Computed values

PET-OMat-S (machine-learned potential) gives Nb3Au2 in I4/mmm (+3% uniaxial strain along [100], other dimensions held) a lowest optical phonon frequency at Γ (imaginary shown as negative) of 75.29 cm^-1.

r2SCAN+rVV10 gives tetragonal NiBiIn4 in #123 an average DOS within approximately ±0.2 eV of the Fermi level of 0.394 states/eV per atom.